{"compound": "Cs3AgAl4O8", "space_group": "P-1", "method": "r2SCAN", "mean atomic volume [A^3/atom]": 18.7}
{"compound": "Li₂Cd₃Cl₈", "space_group": "C2/m", "method": "r2SCAN", "κL along a at room temperature (BTE, r2SCAN) [W/m-K]": 1.10, "BTE-calculated b-direction phonon thermal conductivity κph at room temperature in r2SCAN [W/m-K]": 1.71, "lattice thermal conductivity κL in the c direction at room temperature from the phonon BTE with the r2SCAN functional [W/m-K]": 1.78, "phonon MFP at 50% of cumulative κL at room temperature from the Boltzmann transport equation with r2SCAN [nm]": 32.3, "isotopically pure average lattice thermal conductivity at room temperature (r2SCAN, BTE) [W/m-K]": 1.52, "four-phonon scattering rate of heat-carrying phonons normalized to their total rate at room temperature (Boltzmann equation, r2SCAN functional) [%]": 14.0}